Calculated properties

AlN, Ca–Li complex (Ca_Al–Li_Al), charge -2, spin 1/2, about Cs symmetry, nucleus: N with 4 Al at 1.86 to 1.92 Å, 2.81 Å from the atom with the most spin, mean of 2 alike; HSE06; a_iso(¹⁴N) 3.15 MHz; ¹⁴N dipolar HFCC A_dip (A∥ = A_iso + 2A_dip) 1.88 MHz; e²Qq/h (¹⁴N) -0.31 MHz; quadrupolar asymmetry parameter η_Q 0.60; integrated spin magnetization in the atom's Voronoi volume 0.030 electrons; s-projected spin magnetization within the atom's PAW sphere 0.002 electrons